Computed values

crystal  space group  system  functional  remark  result
clean tungsten (110) surface  -  MoCl5 adsorbed on a full inhibitor layer of iodoethane (bound by EtI → C2H4* + I* + ½ H2; 2.7 per nm²), lateral cell area: 1.48 nm²  transition-state theory on rev-vdW-DF2//r2SCAN+rVV10  not checked against measurements; it binds more strongly between the inhibitors; the adsorbed precursor is ionized, so this holds only at about one per cell; with estimated vibrations  E_a(molecular desorption, 400 °C) in the Arrhenius rate law 1.22 eV; log10 k_des (k_des in s⁻¹) for desorption of the intact molecule at 250 °C 5.0; log10 k_des (k_des in s⁻¹) for desorption of the intact molecule at 400 °C 7.7; log10 k_des (k_des in s⁻¹) for desorption of the intact molecule at 550 °C 9.3
a-HfO2 with an OH site density of 6.7 sites/nm²  -  full inhibitor layer of (dimethylamino)trimethylsilane (bound by SiMe3(NMe2) + H* → SiC3H9* + C2H7N), lateral cell area 1.19 nm², 2.5 molecules per square nanometre  r2SCAN+rVV10  one patch of a glass that a learned potential made; sensitive to the site  absolute energy of the slab's highest occupied level (vs. vacuum) -5.53 eV; lowest unoccupied state of the slab, referenced to vacuum -1.16 eV
fluorine substituting for oxygen in amorphous indium zinc oxide with In:Zn = 5:1  -  in place of an O atom that had two Zn neighbors at 1.86 and 1.98 Å and one In neighbor at 2.04 Å  HISS  a learned potential made the glass; not checked against measurements; one site in one model; the ion has left its site, so it's more like an interstitial near a neutral vacancy; includes a lasting rearrangement of the glass  (+/-) transition level below the conduction band -0.47 eV
copper interstitial in amorphous La2Hf2O7  -  total charge -1, E_F halfway between the band edges, sample mean over cells with the metal at each cell's lowest-energy site  DD-PBE0 on r2SCAN geometries  not checked against measurements; a learned potential made the glass  solution energy relative to a free Cu atom -0.01 eV
amorphous InGaZnO4 quenched at 3 K/ps  -  Ga atom (bonded to 4 O; 2.44 Å from the defect) at interstitial H (charge -1; as a hydroxyl; nearest metals Ga at 2.4 Å, Zn at 2.5 Å, Ga at 2.5 Å, Zn at 2.7 Å and Zn at 2.8 Å)  r2SCAN  not checked against measurements; a learned potential made the glass; it may ionize in a larger cell; metals trap two of the electrons, and in HSE06 such forms are almost never as stable as charge +1; includes a lasting rearrangement of the glass; without the cell's charged background, about 0.2 eV higher per unit of positive charge; with the core hole its sign may differ  initial-state chemical shift of the Ga 1s binding energy from its mean in the defect-free film -0.21 eV; initial-state gallium 1s core-electron binding energy minus that of the same atom without the defect -0.34 eV
N dangling bond (back-bonded to two Si atoms) with added H near the Si4O5N2/Si(001) interface  -  z = 3.7 Å into amorphous Si4O5N2, with z = 0 at interface 2  HSE06  one site in one model; a lower structure may be missing; not checked against measurements  binding energy (positive if bound) relative to interstitial H 4.3 Å into the amorphous Si4O5N2 (Fermi level at the VBM of Si) 3.52 eV; binding energy (positive if bound) relative to interstitial H 4.3 Å into the amorphous Si4O5N2 (Fermi level at mid-gap of Si) 3.52 eV; binding energy (positive if bound) relative to interstitial H 4.3 Å into the amorphous Si4O5N2 (Fermi level at the CBM of Si) 2.46 eV
adsorbate-free Rh(111)  -  I atom (bonded to 3 Rh of the surface; one of 3 alike) of reacted SiI4 (split into ISi (on Rh) and 3 × I (on Rh)), surface coverage 1.01 nm⁻²  PBEsol ΔSCF on r2SCAN+rVV10 geometries  not checked against measurements; other products may be lower  ΔBE(I 3d5/2) vs. I bonded to Si in SiI4(g) (adsorbate-free surface work function Φ added) -1.46 eV
acid dissociation [Ru(NH2OH)(H2O)5]²⁺ ⇌ [Ru(NH2OH)(OH)(H2O)4]⁺ + H⁺ in water  -  ligand, in any protonation state: hydroxylamine  PBE0-D3(BJ)/SMD//B3LYP-D4 with no outer waters and a literature proton hydration energy  the same calculation in ωB97M-V/SMD missed its lab check; the method's mean absolute error on like measurements is 4.1 log units  −log₁₀ K_a (T = 25 °C) 8.2
Hf2Zn  I4/mmm  relaxed using the r2SCAN functional  r2SCAN + Boltzmann transport with a constant mean free path  not checked against measurements  transverse ordinary magnetoresistance Δρ/ρ_0 (three-axis mean, B × mean free path = 100 T·nm) 0.62 %; transverse ordinary magnetoresistance Δρ/ρ_0 (three-axis mean, B × mean free path = 1000 T·nm) 28 %; longitudinal orbital MR (three-axis average, field × mean free path = 100 T nm) 0.38 %; longitudinal orbital MR (three-axis average, field × mean free path = 1000 T nm) 18 %
amorphous In-Zn-O with In:Zn = 1:3  -  O atom (bonded to 1 In and 3 Zn; 3.46 Å from the defect) at interstitial H (charge -1; as a hydroxyl; nearest metals Zn at 2.0 Å, Zn at 2.2 Å, Zn at 2.6 Å, In at 2.6 Å and Zn at 2.7 Å)  LAK on r2SCAN geometries  such values missed their lab check; a learned potential made the glass; it may ionize in a larger cell; metals trap two of the electrons, and in HSE06 such forms are almost never as stable as charge +1  ¹⁷O C_Q 2.28 MHz
aqueous Si-O scission with HF as the etching species (Si(OSiH3)(OH)2-OSiH3 cluster for SiO2)  -  1 further explicit water, etchant at 1 mol/L, associative path  ωB97M-V/SMD//B3LYP-D4  this method missed its lab check; the change with temperature is unreliable  ΔG‡ at 80 °C (maximum rise in G from the reactants or any prior minimum) 87.6 kJ/mol; log10(k_Eyring/s⁻¹) per bond at 80 °C with 1 mol/L etchant -0.1
electron-induced dipolar dissociation of gaseous GaH2(OH) into H⁻ and GaH(OH)⁺  -  -  PBE0-D3(BJ)//ωB97X-D3(BJ)  not checked against measurements  0 K thermochemical limit for the reaction 9.93 eV
free-standing (0001) film of 4 cation layers cut from layered hexagonal (P63/mmc) ZnO  -  hkl relative to a 3.4 Å × 3.4 Å × 4.4 Å cell, unpassivated  r2SCAN+rVV10  not checked against measurements  average bond length in cation layer 1 from the surface (averaged over both surfaces) 2.002 Å; average bond length in cation layer 2 from the surface (averaged over both surfaces) 2.027 Å
pristine CoSi2(111) terminated by a complete Si–Co–Si triple layer  -  N atom (in N2; bonded to N, and to Co of the surface) of reacted N2O (split into N2 (on Co) and O (on Si)), surface coverage 0.91 nm⁻²  r2SCAN ΔSCF on r2SCAN+rVV10 geometries  its lab check passed, but had no case like this; other products may be lower  N 1s core-electron binding energy (CEBE) from E_F on a scale anchored to one measured line 400.11 eV
a-SiO2 with an OH site density of 4.1 sites/nm²  -  methoxo(methyl)bis(methylcyclopentadienyl)hafnium adsorbed on a full inhibitor layer of bis(dimethylamino)dimethylsilane (bound by SiMe2(NMe2)2 + H* → SiC4H12N* + C2H7N; 2.1 per nm²), lateral cell area: 1.45 nm²  transition-state theory on ωB97M-V//r2SCAN+rVV10  not checked against measurements; one patch of a glass that a learned potential made; the slab has a lower form; with estimated vibrations  E_a(molecular desorption, 250 °C) in the Arrhenius rate law 0.94 eV; log10 k_des (k_des in s⁻¹) for desorption of the intact molecule at 150 °C 7.5; log10 k_des (k_des in s⁻¹) for desorption of the intact molecule at 250 °C 9.7; log10 k_des (k_des in s⁻¹) for desorption of the intact molecule at 350 °C 11.1
HCO* dissociation to CH* + O* at the (10-11) surface of ruthenium  -  -  harmonic transition-state theory on rev-vdW-DF2  this method missed its lab check on barriers  log10 k_fwd (s⁻¹) at 200 °C 7.3; log10 k_fwd (s⁻¹) at 300 °C 8.3; log10 k_fwd (s⁻¹) at 400 °C 9.1; log10 of the site-normalized backward rate constant in s⁻¹ at unit coverages, 300 °C -3.7
gas-phase dissociative electron attachment e⁻ + tBuOH → CH3C(CH2)(CH3)OH + H⁻  -  parent molecule: tert-butanol  CCSD(T)//ωB97X-D3(BJ)  not checked against measurements  0 K thermochemical limit for the reaction 3.63 eV
(2×1)-reconstructed Si(100) surface with each dimer atom capped by a single H  -  band of the bend of CH bonded to two C and Ru (mixed with the C-C stretch of CH bonded to two C and Ru; the 4th highest in wavenumber of 6 such; 2 modes per cell) at the reacting site after the step Si-H* + RuCp2 → Si-Ru(C5H5)* + CpH, lateral cell size 1.2 nm²  r2SCAN+rVV10  the product may have lower forms  minimum harmonic wavenumber among the band's modes 1006 cm-1; harmonic wavenumber of the highest mode in the band 1013 cm-1
reaction Mo(C6H6)2(g) + Si2Cl6(g) + 3 H2(g) → MoSi2(s) + 2 C6H6(g) + 6 HCl(g)  -  -  r2SCAN+rVV10//rev-vdW-DF2  this method missed its lab check, putting depositions too far uphill  reaction energy from total electronic energies 1.60 eV; free energy of reaction, ΔG_r, at 200 °C and a partial pressure of 1 bar for each gas -0.58 eV; free energy of reaction, ΔG_r, at 300 °C and a partial pressure of 1 bar for each gas -1.03 eV; free energy of reaction, ΔG_r, at 400 °C and a partial pressure of 1 bar for each gas -1.48 eV
a-InGaZnO (In:Ga:Zn = 5:1:3)  -  O atom (bonded to 3 In and 1 Zn; 2.98 Å from the defect) at interstitial H (charge +1; as a hydroxyl; nearest metals In at 2.5 Å, In at 2.6 Å, In at 2.7 Å, In at 2.7 Å and In at 3.0 Å)  r2SCAN  such values missed their lab check; a learned potential made the glass  ¹⁷O C_Q -2.34 MHz; EFG asymmetry parameter η 0.66
one NH3 molecule on free-standing monolayer h-BN with a triangular nine-atom hole (six B and three N) whose 9 rim atoms each carry one H  -  at the transition state for passing through  HSE06-D3(BJ) on r2SCAN+rVV10 geometries  -  calculated band gap at Γ for a periodic sheet of 96 atoms 5.22 eV
gaseous ZrCl4(NMe3)  -  name: tetrachloro(trimethylamine)zirconium  ωB97M-V without VV10//ωB97X-D3(BJ)  -  dipole moment μ 6.00 D
m-HfO2(010) with TiN(001) top and bottom electrodes and 3.7 additional O atoms per nm²  -  Ti atom (bonded to 5 N at 2.00 to 2.19 Å and 1 F at 2.21 Å; bonded to the added F; in the electrode's outer plane) at F on O's site (2.0 Å into the monoclinic HfO2(010) from the electrode's outer plane) in a stack  PBEsol ΔSCF on r2SCAN geometries  atoms' shifts narrowly missed their lab check; one small model of the interface  BE(Ti 2p3/2) from the Fermi level after calibration against a single measured line 455.69 eV; Ti 2p binding energy shift with respect to the average peak position within the electrode without the defect 0.26 eV; initial-state contribution to the Ti 2p core-level shift relative to the mean line position inside the electrode without the defect 0.26 eV; total minus initial-state Ti 2p core-level shift, both measured from the mean line inside the electrode in the defect-free model 0.00 eV
the gas-phase dissociation SiH2(NiPr2) → SiH(NiPr2) + H  -  -  PBE0-D3(BJ)//ωB97X-D3(BJ)  not checked against measurements  bond dissociation energy at 0 K 2.21 eV
a Si dangling bond (backed by two Ge and one O) near the interface of HfO2/SiO2 on Si0.75Ge0.25(001) strained to Si  -  0.4 Å into the Si0.75Ge0.25 from interface 4, the lower (001) face of Si0.75Ge0.25 against SiO2, total charge 0, reaction: Si-H + NH3 → Si-NH2 + H2  HSE06 + transition-state theory with a kT/h prefactor  one path at one site in one model; the products have a lower arrangement; not checked against measurements  log10 k_r (s⁻¹, ZPE-corrected, T = 125 °C) -3.8; log10 k_r (s⁻¹, ZPE-corrected, T = 400 °C) 3.3
adsorbate-free Ir(111)  -  Si atom (in ClSi; bonded to Cl, and to 3 Ir of the surface) of reacted SiCl2 (split into ClSi (on Ir) and Cl (on Ir)), surface coverage 0.98 nm⁻²  r2SCAN on r2SCAN+rVV10 geometries  other products may be lower  ground-state Bader charge of Si 1.90 e; final-state Bader charge of Si, including the core-hole charge 0.71 e; extra electrons in the adsorbate's Bader volumes with the core hole relative to the ground state (overestimate of charge transfer) 1.97
the second transition state in the aqueous cleavage of the Zr-O bond of Zr(OH)2F-OZr(OH)3 (a cluster model of ZrO2) by HCl  -  3 further explicit waters, etchant at 1 mol/L, its parts already together, a path on which the metal first binds the new group; at this point: Zr-O breaks  ωB97M-V/SMD//B3LYP-D4  -  bond order (Wiberg) of the Zr–O linkage to the departing fragment 0.04; IAO-derived charge of the zirconium center 1.74 e; intrinsic atomic orbital (IAO) charge of the departing oxygen -0.81 e
lone Ti atom on a free-standing graphene membrane with a divacancy, 4 of its perimeter carbon atoms being replaced by O  -  -  RPBE on r2SCAN+rVV10 geometries  the same calculation in r2SCAN+rVV10 missed its lab check; a lower state that displaces an atom of the sheet isn't counted  binding energy at the most stable site, relative to the free atom (positive = bound) 3.80 eV; energy at the most stable site relative to an adatom on the pristine sheet -2.67 eV
gaseous ReOCl2⁻  -  singlet, anion of: dichlorooxorhenium  ωB97M-V//ωB97X-D3(BJ)  -  electronic energy of the triplet state with respect to the singlet state 0.21 eV
gas-phase reaction NHBr2 → NHBr + Br  -  -  r2SCAN-D4//PBE0-D3(BJ)  not checked against measurements  enthalpy of bond dissociation at 298 K 151.7 kJ/mol
gaseous WF5(NEtMe)  -  name: (ethylmethylamido)pentafluorotungsten  B2GP-PLYP-D3(BJ)//ωB97X-D3(BJ)  not checked against measurements; the ion is at best metastable  IE_ad 9.17 eV
Ruddlesden-Popper Ba3Zr2O7  -  (001) film at -2% biaxial strain, space group Ccce  LDA  not checked against measurements  energy cost of straining the stress-free cell 120.7 meV per formula unit; ½(σ_11 + σ_22) in the film plane (positive when tensile) -4.6 GPa